Simulation summary

[PBEsol] Ta4ZnPd5 (Cmmm): lowest zone-center optical phonon frequency (negative if imaginary) = 75.74 cm^-1
[TM] Ac4N2Se3 (C2/m): computed band gap E_g = 1.04 eV
[PBEsol] GaNbF6 (Fm-3m) (remark: without LO-TO splitting): highest-frequency Γ mode without LO–TO splitting = 659 cm^-1
[HSE06] PdMgF6 (R-3), fixed PdZnF6 cell: computed band gap E_g = 4.07 eV